At the r2SCAN level, a neutral Sb vacancy (site 4 of 4) in GaAl5Sb6 (Pmm2) (48-atom cell) (remark: doubtful: a missing or small moment may come from starting with too little spin, or none) shows a computed maximum gap around the Fermi energy of 0.210 eV and a computed HOMO-LUMO gap of 0.000 eV.
At the HSE06 level, the v_Y (q = 0) defect in MgLa2Y (C2/m) (32-atom cell, from the pure elements) (remark: doubtful: it includes the strain energy of another functional's geometry) shows a defect formation enthalpy ΔHf of 1.64 eV.
At the SevenNet-0 (machine-learned potential) level, Ba2ZnAsSb (P21/m) shows a polycrystalline shear modulus in the Voigt-Reuss-Hill approximation of 11.16 GPa, an E_Hill of 29.42 GPa, a Poisson's ratio νH in the Hill approximation of 0.318, a polycrystalline longitudinal sound velocity of 2.923 km/s, a transverse acoustic velocity vT in polycrystalline form of 1.509 km/s and a θD from elastic constants of 151.8 K.
At the HSE06 level, the Al_B defect in AlB2-type zirconium diboride (1 in 16) shows a density of states N(E) averaged over approximately EF ± 0.4 eV of 0.095 states/eV per atom.
According to SOGGA, the Pb5SnS4Se2 (10-10) surface (P-3m1) (10.9 Å film) has an EA of 4.00 eV.
According to HSEsol, the Ni_i (q = 0) defect in RuNiAl12 (Amm2) (28-atom cell) has a density of states N(E) averaged over approximately EF ± 0.4 eV of 0.329 states/eV per atom.
At the HSE06 level, Rb5AgSb2 (R-3m) shows a computed maximum gap around the Fermi energy of 1.245 eV and a computed HOMO-LUMO gap of 1.245 eV.
At the SCAN+rVV10 level, the CrRh3 (311) surface (Pm-3m) (6.8 Å film) shows a magnetic moment per atom of 0.57 μB per atom.
At the PBEsol level, the N_i (q = 0) defect in Mo3MnGa2C2 (P3m1) (32-atom cell) shows a density of states N(E) averaged over approximately EF ± 0.4 eV of 0.564 states/eV per atom, a degree of spin polarisation around EF of -6.91 %, a net spin magnetization integrated over the cell of 5.555 μ_B and a highest spin magnetic moment among all atomic sites of 1.380 μ_B.
According to mTASK, Ta2Nb5Pd (I4/mmm) has a density of states N(E) averaged over approximately EF ± 0.4 eV of 0.896 states/eV per atom.
According to LDA, a 2D sheet of Ni5AlSe2 has an E_vac − EF of 5.02 eV.
At the PBEsol level, a (100) slab of Sc6CN2 (about 14 Å thick (on the ordered crystal's own axes), with Al for the outermost Sc) shows an E_vac − EF of 4.10 eV.
At the r2SCAN level, BaCuSO (Pmmm) shows a density of states N(E) averaged over approximately EF ± 0.4 eV of 0.395 states/eV per atom, a polycrystalline shear modulus in the Voigt-Reuss-Hill approximation of 20.46 GPa, an E_Hill of 56.03 GPa, a mixing enthalpy with respect to P4/mmm BaCuO2 and P4/mmm BaCuS2 of 223.3 meV per atom, a Poisson's ratio νH in the Hill approximation of 0.369 and a polycrystalline longitudinal sound velocity of 4.386 km/s.
At the LDA level, In substituting for Mg (site 1 of 3) in Mg5ZnGa6 (Immm) (1 in 15) shows a density of states N(E) averaged over approximately EF ± 0.4 eV of 0.348 states/eV per atom.
At the r2SCAN+rVV10 level, the Ti2Cr2C3N (11-20) surface (R-3m) (7.3 Å film) shows an E_vac − EF of 4.34 eV.
At the HSE06 level, the Pd_Pt (q = 0) defect in Ba8Pt2Pd3 (C2/m) (26-atom cell) shows a density of states N(E) averaged over approximately EF ± 0.4 eV of 0.453 states/eV per atom.